{"formula": "GeSn3O8", "sg": "Immm", "case": "N substituting for O (site 3 of 3), 1 in 16", "xc": "r²SCAN+rVV10", "remark": "doubtful: it includes the strain energy of another functional's geometry", "substitution energy [eV]": 4.4}
{"formula": "SiGe", "sg": "Imm2", "case": "N substituting for Ge, under -1% of biaxial strain in the (001) plane ({100} on the underlying tetragonal axes), 1 in 16", "xc": "GGA-PBE", "substitution energy [eV]": 0.5}
{"formula": "spinel Mg2SiO4", "case": "Sb dopant on a Si site, 1/4 substitution", "xc": "GGA-PBEsol", "remark": "doubtful", "substitution energy [eV]": 5.6}
{"formula": "orthorhombic ordered ZnSe0.4Te0.6", "sg": "F222, #22", "case": "As dopant on a Te site (site 1 of 2), 1/9 substitution", "xc": "PET-MAD-S 1.6 (machine-learned potential)", "substitution energy [eV]": 1.0}
{"formula": "trigonal Sn3SeTe2", "sg": "P-3m1, #164", "case": "Sb dopant on a Se site, -0.75% (0001) biaxial strain ({111} of the parent cubic lattice), 1 out of 4 replaced", "xc": "r²SCAN+rVV10", "remark": "doubtful: it includes the strain energy of another functional's geometry", "substitution energy [eV]": 0.9}
{"formula": "trigonal GaIn3Te2Se2", "sg": "P3m1, #156", "case": "Pb dopant on an In site (next to 1 In and 3 Se), 1/12 substitution", "xc": "PBE+D3(BJ)", "substitution energy [eV]": 1.1}
{"formula": "clausthalite (PbSe)", "case": "As dopant on a Se site, 1/16 substitution", "xc": "optB88-vdW", "remark": "doubtful", "substitution energy [eV]": 1.5}
{"formula": "fcc Ir", "sg": "Fm-3m", "case": "Cu substituting for Ir, 1 in 27", "xc": "revPBE", "remark": "doubtful: it includes the strain energy of another functional's geometry", "substitution energy [eV]": 0.8}